We ran r2SCAN on HSE06 geometries on gallium at the zirconium position complexed with germanium at the zirconium position in m-zirconium dioxide (charge 0, spin 1/2, about C1 symmetry, nucleus: Zr with 7 O at 2.09 to 2.25 Å, 3.36 Å from the atom with the most spin) (remark: a lower, rearranged state exists; the isotropic part lacks core polarization; in a test radical the isotropic part was over 25% off the all-electron value) and found that its anisotropic component (A∥ − A_iso)/2 of the ⁹¹Zr hyperfine tensor is 0.27 MHz.

We ran HSE06 on La on Hf's site next to Mg on Hf's site in HfZrO4 (space group Pc) (polar orthorhombic phase, Hf and Zr in alternate (001) planes, charge 0, spin 1/2, about C1 symmetry, nucleus: Zr with 7 O at 2.05 to 2.27 Å, 2.09 Å from the atom with the most spin) (remark: a lower, rearranged state exists; the isotropic part lacks core polarization) and found that its anisotropic component (A∥ − A_iso)/2 of the ⁹¹Zr hyperfine tensor is 0.48 MHz.